[ωB97X-D3(BJ)] the gas-phase protolysis WOF4 + CH3CH(CH3)OH → WO(CH3CH(CH3)O)F3 + HF: entropy change from separated reactants to the transition state on the singlet potential energy surface at 298 K and 1 bar = -177.2 J/(mol K), vibrational zero-point component of Δ‡H on the singlet PES referenced to the separated reactants = -4.9 kJ/mol
[ωB97X-D3(BJ)] the gas-phase oxidative addition Ru(chd)(CO)2 + H2S → RuH(chd)(SH)(CO)2, chd: 1,3-cyclohexadiene: entropy change from separated reactants to the transition state on the singlet potential energy surface at 298 K and 1 bar = -159.4 J/(mol K), vibrational zero-point component of Δ‡H on the singlet PES referenced to the separated reactants = 3.1 kJ/mol
[ωB97X-D3(BJ)] metathesis reaction BBr3 + SiCl(CH3)3 → BBr2Cl + SiBr(CH3)3 in the gas phase: entropy change from separated reactants to the transition state on the singlet potential energy surface at 298 K and 1 bar = -175.5 J/(mol K), vibrational zero-point component of Δ‡H on the singlet PES referenced to the separated reactants = 3.2 kJ/mol